{"compound": "rock-salt HgS", "space_group": "Fm-3m", "system": "started as rocksalt", "method": "LDA", "electronic DOS in a window of about ±0.4 eV centered on the Fermi energy [states/eV per atom]": 0.387}
{"compound": "Ag1 Co1 Te4", "space_group": "P2_1/c", "method": "PBEsol", "electronic DOS in a window of about ±0.4 eV centered on the Fermi energy [states/eV per atom]": 0.457}
{"compound": "Li7 Sn2", "space_group": "Cmmm", "system": "+1.5% uniaxial strain along [010]", "method": "r²SCAN+rVV10", "electronic DOS in a window of about ±0.4 eV centered on the Fermi energy [states/eV per atom]": 0.143, "strain energy [meV/atom]": 0.680, "uniaxial stress (tension positive) [GPa]": 0.873}
{"compound": "ordered Cd1.5Mg0.5CuO3", "space_group": "P4mm", "method": "LDA+U", "electronic DOS in a window of about ±0.4 eV centered on the Fermi energy [states/eV per atom]": 0.284}
{"compound": "MnRhSb6", "space_group": "C2/m", "method": "PBEsol", "electronic DOS in a window of about ±0.4 eV centered on the Fermi energy [states/eV per atom]": 0.453, "spin polarisation in the vicinity of the Fermi level [%]": -75.94, "largest local magnetic moment (spin contribution) [Bohr magnetons]": 2.061}
{"compound": "Mo1 Nb1 Se4", "space_group": "P2_1/m", "method": "PBE+D3(BJ)", "electronic DOS in a window of about ±0.4 eV centered on the Fermi energy [states/eV per atom]": 0.402}
{"compound": "PdSe2", "space_group": "Pa-3", "method": "PBE", "electronic DOS in a window of about ±0.4 eV centered on the Fermi energy [states/eV per atom]": 0.563, "Voigt–Reuss–Hill shear modulus [GPa]": 17.22, "E_VRH [GPa]": 48.36, "elastic stiffness c11 [GPa]": 97.86, "elastic stiffness c12 [GPa]": 77.26, "elastic stiffness c44 [GPa]": 24.29}
{"compound": "Ag9CuIn2Sn4", "space_group": "Cm", "system": "+3% uniaxial strain along [100], other dimensions held", "method": "PBEsol", "electronic DOS in a window of about ±0.4 eV centered on the Fermi energy [states/eV per atom]": 0.295, "strain energy [meV/atom]": 4.965, "uniaxial stress (tension positive) [GPa]": 2.637}